First-principles data

1. a-GaZnO (Ga:Zn = 1:5), Zn atom (bonded to 5 O; 3.56 Å from the defect) at interstitial H (charge -1; as H on metal; nearest metals Zn at 1.7 Å, Zn at 1.7 Å, Zn at 2.2 Å, Zn at 2.8 Å and Zn at 3.4 Å): r²SCAN (remark: not checked against measurements; a learned potential made the glass; usually not the lowest form at this charge; without the cell's charged background, about 0.2 eV higher per unit of positive charge; with the core hole its sign may differ) initial-state Zn 1s binding energy relative to the average for zinc in the defect-free film -0.23 eV, initial-state ΔBE(Zn 1s) vs. the same atom without the defect 0.16 eV
2. a-GaZnO (Ga:Zn = 1:2), Zn atom (neighbours O at 1.91, 1.97 and 2.03 Å; H at 1.66 Å; nearest metal Zn at 2.83 Å; 1.66 Å from the defect) at an O vacancy holding one H (charge +1; as H on metal; the missing O was bonded to 4 Zn; nearest metals Zn at 1.7 Å, Zn at 1.9 Å, Zn at 2.1 Å, Zn at 2.4 Å and Zn at 3.4 Å): r²SCAN (remark: not checked against measurements; a learned potential made the glass; without the cell's charged background, about 0.2 eV higher per unit of positive charge; with the core hole its sign may differ) initial-state Zn 1s binding energy relative to the average for zinc in the defect-free film 0.85 eV, initial-state ΔBE(Zn 1s) vs. the same atom without the defect 0.79 eV
3. a-GaZnO (Ga:Zn = 2:1), Zn atom (bonded to 4 O; 2.63 Å from the defect) at an O vacancy with one H 3.5 Å away (charge -1; as H on metal; the missing O was bonded to 2 Ga and 1 Zn; the metals nearest to the vacant site are Ga at 1.3 Å, Ga at 1.8 Å, Zn at 2.1 Å, Ga at 3.2 Å and Ga at 3.5 Å): r²SCAN (remark: not checked against measurements; a learned potential made the glass; metals trap two of the electrons; without the cell's charged background, about 0.2 eV higher per unit of positive charge; with the core hole its sign may differ) initial-state Zn 1s binding energy relative to the average for zinc in the defect-free film 0.01 eV, initial-state ΔBE(Zn 1s) vs. the same atom without the defect -0.02 eV
4. amorphous In-Zn oxide (In:Zn = 1:3), Zn atom (bonded to 4 O; 3.29 Å from the defect) at an O vacancy holding one H (charge +1; as H on metal; the missing O was bonded to 1 In and 3 Zn; nearest metals Zn at 2.0 Å, Zn at 2.1 Å, In at 2.4 Å, Zn at 2.8 Å and Zn at 3.4 Å): r²SCAN (remark: not checked against measurements; a learned potential made the glass; without the cell's charged background, about 0.2 eV higher per unit of positive charge; with the core hole its sign may differ) initial-state Zn 1s binding energy relative to the average for zinc in the defect-free film -0.04 eV, initial-state ΔBE(Zn 1s) vs. the same atom without the defect 0.05 eV